Calculated properties

compound & space group & case & method & remark & result \\
\hline
zincblende SiGe & F-43m, No. 216 & P-on-Ge substitution next to H at an interstitial site (P_Ge–H_i), an ordered alloy, charge 0, C3v symmetry, atom: the defect's H, with 1 Si as neighbours & r²SCAN & - & on-site IFC along the stiffest principal axis (rest of the lattice fixed) 12.4 eV/Å²; on-site force constant along the intermediate principal axis (all other atoms fixed) 2.47 eV/Å²; on-site force constant along the softest direction (all other atoms fixed) 2.44 eV/Å²; EZP(H) − EZP(D) in the harmonic approximation 62 meV \\
monoclinic hafnium dioxide & P2_1/c, No. 14 & Sn-on-Hf substitution next to N at an interstitial site (Sn_Hf–N_i), charge -1, at a 3-fold site of O, C1 symmetry, atom: the defect's N, with 1 O, 1 Sn and 2 Hf as neighbours & r²SCAN & - & on-site IFC along the stiffest principal axis (rest of the lattice fixed) 35.1 eV/Å²; on-site force constant along the intermediate principal axis (all other atoms fixed) 19.0 eV/Å²; on-site force constant along the softest direction (all other atoms fixed) 12.7 eV/Å² \\
diamond cubic elemental silicon & Fd-3m, No. 227 & substitutional Au dopant next to a substitutional C dopant (Au_Si–C_Si), charge 0, Cs but nearly C3v symmetry, atom: the defect's C, with 3 Si and 1 Au as neighbours & r²SCAN & - & on-site IFC along the stiffest principal axis (rest of the lattice fixed) 16.1 eV/Å²; on-site force constant along the intermediate principal axis (all other atoms fixed) 15.7 eV/Å²; on-site force constant along the softest direction (all other atoms fixed) 10.2 eV/Å² \\
InGaZnO4 & P2/m & vacancy of In next to interstitial H, Ga and Zn ordered in rows, charge -2, Cs symmetry, atom: the defect's H, with 1 O as neighbours & r²SCAN & - & on-site IFC along the stiffest principal axis (rest of the lattice fixed) 45.0 eV/Å²; on-site force constant along the intermediate principal axis (all other atoms fixed) 2.40 eV/Å²; on-site force constant along the softest direction (all other atoms fixed) 2.34 eV/Å²; EZP(H) − EZP(D) in the harmonic approximation 90 meV \\
wurtzite ZnO & P63mc & C on O's site, charge -1, Cs symmetry, atom: the defect's C, with 4 Zn as neighbours & r²SCAN & - & on-site IFC along the stiffest principal axis (rest of the lattice fixed) 15.3 eV/Å²; on-site force constant along the intermediate principal axis (all other atoms fixed) 14.2 eV/Å²; on-site force constant along the softest direction (all other atoms fixed) 12.9 eV/Å² \\
4H-carborundum & P6_3mc, No. 186 & B-on-C substitution (B_C), 4H polytype, charge -1, C3v symmetry, atom: the defect's B, with 4 Si as neighbours & r²SCAN & - & on-site IFC along the stiffest principal axis (rest of the lattice fixed) 27.1 eV/Å²; on-site force constant along the intermediate principal axis (all other atoms fixed) 26.9 eV/Å²; on-site force constant along the softest direction (all other atoms fixed) 26.7 eV/Å² \\
sapphire (aluminium oxide) & - & C-on-O substitution next to a Ga-on-Al substitution (C_O–Ga_Al), charge -1, C1 symmetry, atom: the defect's C, with 1 Ga and 3 Al as neighbours & r²SCAN & - & on-site IFC along the stiffest principal axis (rest of the lattice fixed) 36.9 eV/Å²; on-site force constant along the intermediate principal axis (all other atoms fixed) 27.5 eV/Å²; on-site force constant along the softest direction (all other atoms fixed) 13.0 eV/Å² \\
bixbyite In2O3 & Ia-3 & Al on In's site next to C on O's site, charge +2, C1 symmetry, atom: the defect's Al, with 3 O, 1 C and 2 In as neighbours & r²SCAN & the structure may be metastable in r2SCAN & on-site IFC along the stiffest principal axis (rest of the lattice fixed) 31.4 eV/Å²; on-site force constant along the intermediate principal axis (all other atoms fixed) 28.4 eV/Å²; on-site force constant along the softest direction (all other atoms fixed) 18.7 eV/Å² \\
rutile germanium oxide & P4_2/mnm, No. 136 & H at an interstitial site (H_i), charge +1, Cs symmetry, atom: the defect's H, with 1 O as neighbours & r²SCAN & - & on-site IFC along the stiffest principal axis (rest of the lattice fixed) 37.8 eV/Å²; on-site force constant along the intermediate principal axis (all other atoms fixed) 5.80 eV/Å²; on-site force constant along the softest direction (all other atoms fixed) 3.04 eV/Å²; EZP(H) − EZP(D) in the harmonic approximation 95 meV \\
hafnium zirconate & Pc, No. 7 & C-on-O substitution next to H at an interstitial site (C_O–H_i), polar orthorhombic phase, Hf and Zr in alternate (001) planes, charge -1, at a 4-fold site of O, C1 symmetry, atom: the defect's H, with 1 C, 1 Hf and 2 Zr as neighbours & r²SCAN & - & on-site IFC along the stiffest principal axis (rest of the lattice fixed) 30.3 eV/Å²; on-site force constant along the intermediate principal axis (all other atoms fixed) 3.77 eV/Å²; on-site force constant along the softest direction (all other atoms fixed) 1.95 eV/Å²; EZP(H) − EZP(D) in the harmonic approximation 81 meV \\
2H-tungsten(IV) selenide & P6_3/mmc, No. 194 & P-on-Se substitution next to a Se-site vacancy (P_Se–V_Se), 2H polytype, at the measured lattice, charge 0, C3v symmetry, atom: the defect's P, with 3 W as neighbours & r²SCAN & - & on-site IFC along the stiffest principal axis (rest of the lattice fixed) 15.5 eV/Å²; on-site force constant along the intermediate principal axis (all other atoms fixed) 15.2 eV/Å²; on-site force constant along the softest direction (all other atoms fixed) 15.2 eV/Å² \\
quartz (silicon(IV) oxide) & P3_221, No. 154 & C-on-Si substitution next to a Ge-on-Si substitution (C_Si–Ge_Si), charge +1, C1 symmetry, atom: the defect's C, with 3 O as neighbours & r²SCAN & - & on-site IFC along the stiffest principal axis (rest of the lattice fixed) 75.4 eV/Å²; on-site force constant along the intermediate principal axis (all other atoms fixed) 70.8 eV/Å²; on-site force constant along the softest direction (all other atoms fixed) 18.5 eV/Å² \\
beta-trisilicon tetranitride & - & Al-on-Si substitution next to a C-on-Si substitution (Al_Si–C_Si), charge -1, Cs symmetry, atom: the defect's C, with 4 N as neighbours & r²SCAN & - & on-site IFC along the stiffest principal axis (rest of the lattice fixed) 30.0 eV/Å²; on-site force constant along the intermediate principal axis (all other atoms fixed) 24.9 eV/Å²; on-site force constant along the softest direction (all other atoms fixed) 22.2 eV/Å² \\
diamond-cubic germanium & Fd-3m, No. 227 & substitutional C dopant next to H at an interstitial site (C_Ge–H_i), at the measured lattice, charge -1, C3v symmetry, atom: the defect's C, with 1 H and 3 Ge as neighbours & r²SCAN & - & on-site IFC along the stiffest principal axis (rest of the lattice fixed) 33.4 eV/Å²; on-site force constant along the intermediate principal axis (all other atoms fixed) 14.9 eV/Å²; on-site force constant along the softest direction (all other atoms fixed) 14.9 eV/Å² \\
2H-aluminium nitride & - & C-on-N substitution next to H at an interstitial site (C_N–H_i), charge 0, Cs symmetry, atom: the defect's H, with 1 C as neighbours & r²SCAN & - & on-site IFC along the stiffest principal axis (rest of the lattice fixed) 32.3 eV/Å²; on-site force constant along the intermediate principal axis (all other atoms fixed) 2.47 eV/Å²; on-site force constant along the softest direction (all other atoms fixed) 2.23 eV/Å²; EZP(H) − EZP(D) in the harmonic approximation 80 meV \\
hexagonal boron nitride & - & N-on-B antisite defect next to H at an interstitial site (N_B–H_i), at the measured lattice, charge +1, C3v symmetry, atom: the defect's N, with 1 H and 3 N as neighbours & r²SCAN & - & on-site IFC along the stiffest principal axis (rest of the lattice fixed) 60.5 eV/Å²; on-site force constant along the intermediate principal axis (all other atoms fixed) 39.3 eV/Å²; on-site force constant along the softest direction (all other atoms fixed) 39.1 eV/Å² \\
disilicon dinitride oxide & Cmc2_1, No. 36 & H at an interstitial site (H_i), charge -1, C1 symmetry, atom: the defect's H, with 1 Si as neighbours & r²SCAN & - & on-site IFC along the stiffest principal axis (rest of the lattice fixed) 14.3 eV/Å²; on-site force constant along the intermediate principal axis (all other atoms fixed) 5.57 eV/Å²; on-site force constant along the softest direction (all other atoms fixed) 3.62 eV/Å²; EZP(H) − EZP(D) in the harmonic approximation 74 meV \\
C-type yttrium(III) oxide & - & Al-on-Y substitution next to a Si-on-Y substitution (Al_Y–Si_Y), charge -1, C1 symmetry, atom: the defect's Al, with 4 O as neighbours & r²SCAN & the structure may be metastable in r2SCAN & on-site IFC along the stiffest principal axis (rest of the lattice fixed) 23.6 eV/Å²; on-site force constant along the intermediate principal axis (all other atoms fixed) 19.7 eV/Å²; on-site force constant along the softest direction (all other atoms fixed) 16.7 eV/Å² \\
cubic gallium monoarsenide & - & Si-on-As substitution next to a Si-on-Ga substitution (Si_As–Si_Ga), charge 0, C3v symmetry, atom: one of the defect's two Si, with 1 Si and 3 Ga as neighbours & r²SCAN & - & on-site IFC along the stiffest principal axis (rest of the lattice fixed) 12.7 eV/Å²; on-site force constant along the intermediate principal axis (all other atoms fixed) 12.5 eV/Å²; on-site force constant along the softest direction (all other atoms fixed) 12.5 eV/Å² \\
zirconium(IV) silicate & I4_1/amd, No. 141 & F-on-O substitution next to H at an interstitial site (F_O–H_i), charge -1, C1 symmetry, atom: the defect's F, with 1 Si, 1 H, 2 Zr and 1 O as neighbours & r²SCAN & a nearby empty level may soften the modes too much & on-site IFC along the stiffest principal axis (rest of the lattice fixed) 11.7 eV/Å²; on-site force constant along the intermediate principal axis (all other atoms fixed) 8.33 eV/Å²; on-site force constant along the softest direction (all other atoms fixed) 6.05 eV/Å² \\